Computed values

Task: estimate the GGA-PBEsol result for MgCdSn2O6 (space group R3).
Answer: Debye characteristic temperature from elastic data 446.7 K

Q: What does GGA-PBE give for Sc2InN3 (space group Immm)?
A: The Debye characteristic temperature from elastic data is 655.8 K.

Task: estimate the DFT-LDA result for CuTa (space group P-6m2).
Answer: Debye characteristic temperature from elastic data 268.4 K

Task: estimate the GGA-PBEsol result for niobium diphosphide (NbP2) (space group I4/mmm).
Answer: Debye characteristic temperature from elastic data 602.9 K